First-principles data

| Compound | Symmetry | Case | Theory | Remark | Electron effective mass [m₀] | expt. |
|---|---|---|---|---|---|---|
| Al4P3As | No. 160 | -1% axial strain in the [11-20] direction | WC | doubtful | 0.32 | - |
| ScInZn4O7 | No. 194 | (0001)-plane biaxial strain: +1% | GGA-PBE | - | 0.20 | - |
| ZrHf3O8 | No. 115 | - | GGA-PBE | - | 1.05 | - |
| spinel CdY2S4 | - | (001)-plane biaxial strain: -0.5% | DFT-LDA | doubtful: the differences between the cells may be largely numerical noise or rounding | 0.20 | - |
| AlAgSSe | No. 9 | - | GGA-PBE | - | 0.17 | - |
| Ti3HfO8 | No. 12 | +2% equibiaxial strain in (100), other strain components zero | GFN1-xTB (tight binding) | doubtful | 1.40 | - |
| trigonal kalsilite (AlKSiO4) | - | (0001)-plane biaxial strain: -2% | AM05 | - | 0.48 | - |
| Zn4SSe2Te | No. 156 | (0001)-plane biaxial strain: +1.6% | r²SCAN | - | 0.15 | - |
| AuCa2N | No. 225 | pressure: 2.5 GPa | r²SCAN | - | 0.16 | - |
| Ga3LuO6 | No. 8 | - | PBE+D3(BJ) | - | 0.26 | - |
| Pb2Zn2SeSTe2 | P3m1 | - | GGA-PBE | - | 0.33 | - |
| AlKRb2F6 | No. 225 | - | mBJ | - | 0.59 | - |
| ZnSr2TeO6 | No. 12 | +1.5% equibiaxial strain in (001), other strain components zero | GGA-PBEsol | - | 0.38 | - |
| GaSc3O6 | No. 146 | +1.2% axial strain in the [1-100] direction | DFT-LDA | doubtful | 1.82 | - |
| CdZnGe2O6 | No. 146 | - | DFT-LDA | - | 0.21 | - |
| HfZrO4 | I41/a | +1.6% uniaxial strain along [001] | GGA-PBE | - | 0.90 | - |
| AlGaInAs3 | No. 44 | - | GGA-PBEsol | - | 0.04 | - |
| Zn3CdSe4 | No. 8 | pressure: 12 GPa | PBE+D3(BJ) | - | 0.11 | - |
| Ti2LaKO6 | No. 38 | - | PBEsol+U | - | 1.02 | - |
| CuAlTe2 (copper aluminum ditelluride) | - | nanosheet, +6% in-plane uniaxial strain perpendicular to the shortest lattice vector | GLLB-SC | - | 0.21 | - |
| Al2Ga2InAs5 | No. 119 | - | PBE+D3(BJ) | - | 0.05 | - |
| rutile TiO2 | P42/mnm | - | PW91 | doubtful | 0.84 | TiO2 (anatase, I41/amd): electron mass = 1 m_e (approximate) |
| Ag2S (silver sulphide) | No. 224 | - | r²SCAN | - | 0.36 | Ag2S (β): electron mass = 0.23 m_e |
| zinc blende gallium arsenide | - | -3% equibiaxial strain in (001), other strain components zero | AM05 | - | 0.03 | unstrained GaAs (F-43m): electron mass = 0.07 m_e (300 K) |